Simulation summary

Formula, Space group, Case, Method, Remark, Result
alpha-Al2O3, R-3c, "pair made of a H interstitial and F on the O site, charge 0, C1 symmetry, local vibrational mode: the highest of 3", r2SCAN, -, "harmonic wavenumber ν̃ 1814 1/cm; harmonic mode frequency ω (80-site supercell, Brillouin zone sampled at one point) 1809 1/cm; harmonic frequency with the defect's H replaced by D 1303 1/cm"
pristine (100) surface of TiN, -, "reaction MoCl5 → MoCl4* + Cl* at a full inhibitor layer of pivalic acid (bound by tBuCOOH → C5H9O2* + ½ H2; 3.9 per nm²), 1.78 nm² cell, gas at 10 Pa", transition-state theory on rev-vdW-DF2//r²SCAN+rVV10, "not checked against measurements; a product has no bond to the surface, and might desorb; an unconfirmed saddle; each molecule is taken to wait as the bound ion; the adsorbed precursor is ionized, so this holds only at about one per cell; the product can fall back, so it assumes a further step that takes 1 s; the reference layer relaxed to a lower form; with estimated vibrations", "log10 of net reaction events per site per second at 250 °C, disregarding competing reactions -8.8; log10 of net reaction events per site per second at 400 °C, disregarding competing reactions -7.4; log10 of net reaction events per site per second at 550 °C, disregarding competing reactions -7.6"
"initially bare Si0.5Ge0.5(100), with buckled dimers (p(2×2)), after adsorbing 13.1 F per nm²", -, "reaction HF(g) → F(surface) + 1/2 H2(g), 1.23 nm² cell", HSE06//r²SCAN+rVV10, "r2SCAN+rVV10 missed its lab check on metals; a rebuilt layer, which a real surface needn't reach; one random arrangement of the alloy", average ΔE of reaction over the coverage range from zero to the present coverage -1.36 eV
single W_Si defect 2.7 Å beneath the Si-terminated IrSi(011) surface, -, axes b < a < c, RPBE on rescaled rev-vdW-DF2 geometries, "the same calculation in rev-vdW-DF2 missed its lab check on pure metals; a whole plane shifted sideways, so it may depend on the slab's size", W_Si defect formation energy with chemical potentials from solid W and solid Si 1.86 eV
Y–O bond cleavage by HF in the yttrium silicate cluster model Y(OH)2(H2O)-OSi(OH)3 in aqueous solution, -, "3 further explicit waters, etchant at 1 mol/L, a path on which the metal first binds the new group", ωB97M-V/C-PCM//B3LYP-D4, "this method missed its lab check; the change with temperature is unreliable; the metal has fewer neighbors than in many solids, so may react far more easily than its film; the metal may hold too few waters; ωB97M-V's barriers on metals are below measured ones; forms with a further bridge, which can be much lower, were left out", log10(k_Eyring/s⁻¹) per bond at 80 °C with 1 mol/L etchant 5.1
gaseous Ge(SH)⁻, -, "triplet, anion of: (sulfanyl)germanium", PBE0-D3(BJ)//ωB97X-D3(BJ), "the singlet is spin-contaminated, so the true gap is probably about twice this", Eel(S = 0) − Eel(S = 1) 0.20 eV
4H-SiC(000-1) with bilayer-height steps and H termination away from the reaction site, -, "reaction SiH3CH3(g) → SiH2CH3* + H* (dissociative adsorption) at two neighbouring atoms of a step's edge (bare Si and bare Si), 2.62 nm² cell", RPBE//r²SCAN+rVV10, r2SCAN+rVV10 missed its lab check on barriers; a barrierless path may exist; a spin crossing wasn't calculated; a structure isn't fully relaxed; its electronic state is in doubt, ΔETS with reactants at infinite separation as reference 0.29 eV
Ge-H oxidation of GeH(GeH3)2-H (Ge cluster model) by H2O2(aq), -, "no further explicit waters, etchant at 1 mol/L, one-step oxidation", LC-ωPBE-D3(BJ)/SMD//B3LYP-D4, "this method missed its lab check; a closed shell was kept, though an open one is lower", "Gibbs energy of the transition state relative to the separated reactants (Ge-O forms, H-O forms, Ge-H breaks, O-O breaks and H transfer, 25 °C) 186.7 kJ/mol"
5-layer stack of WSe2 in AbA BcB CbC BcB CaC stacking, -, "sites lettered from the bottom, anions in capitals", LDA, not checked against measurements; the LDA lacks long-range dispersion, Eb per interface 12.93 meV/Å^2
bare (010) β-Ga2O3, -, "surface Ga atom (bonded to 4 O; 0.7 Å below the adsorbate-free surface's top heavy atom) beside reacted EtSH (split into C2H5S (on Ga) and H (on O)), coverage 0.73 per nm²", r²SCAN on r²SCAN+rVV10 geometries, "the surface is metastable, as it has a lower form; other products may be lower", "ground-state partial charge on Ga from Bader analysis 1.87 e; Bader charge on core-ionised Ga, counting the hole's positive charge 2.23 e"
the gas-phase protolysis InF3 + HI → InF2I + HF, -, -, ωB97X-D3(BJ), -, "In-I distance (new bond, first product) 2.56 Å; Mayer bond order of the first product's new indium–iodine bond 1.17; Hirshfeld charge q(In) in the first product 0.76 e; r(H–F) for the bond formed in the second product 0.93 Å; Mayer bond order of the new H-F bond in the second product 0.97"
gas-phase dissociation InCl(NEt2) → InCl + NEt2, -, -, PBE0-D3(BJ)//ωB97X-D3(BJ), not checked against measurements, BDE at 0 K 0.55 eV
monolayer SnS in the SnS-type structure, -, "at +4% strain along the armchair axis with the other axis held, uniform polarization reversal at fixed lattice", r2SCAN, not checked against measurements, switching energy barrier 258.50 meV per 4-atom cell
α-quartz SiO2, -, "Ag interstitial, charge +1, atom: Ag with 6 O at 2.23 to 2.61 Å, part of the defect", HSE06 ΔSCF on r²SCAN geometries, "such values missed their lab check, which had only other elements", Ag 3d core-level binding energy shift relative to substitutional Ag on the Si site in charge state -1 -0.04 eV
SnO2 (P42/mnm) heavily doped with Ta to 1.1×10²¹ cm⁻³ (4.17% substitution of Sn), -, "periodic array of neutral dopants, at the undoped r2SCAN lattice, no spin-orbit coupling", TASK on r²SCAN geometries, not checked against measurements, "doping-induced valence band edge shift (aligned at the host cores) -0.046 eV; spectral weight PKm(k) of the valence band edge state 99 %; tantalum character of the valence band edge 0.0 %; change in CBM energy due to doping, with the host atom cores as reference 0.062 eV; Bloch character retained by the conduction band edge 97 %; Ta character of the CBM 1.2 %"
rutile TiO2 with 4 Mg for Ti and 8 Ta for Ti in 12 formula units, -, "lowest arrangement found, stress-free, space group P42/mnm, the ideal rutile cell's axes a ≤ b, single domain at 0 K and fixed strain", r²SCAN+rVV10 with PBEsol's Born charges and ε∞, this method missed its lab check; undoped rutile TiO2 comes out much too soft, mean zero-frequency dielectric permittivity ε(0) 29.5; static dielectric tensor component εaa 29.0; static dielectric constant along b 29.0; static εr along c 30.7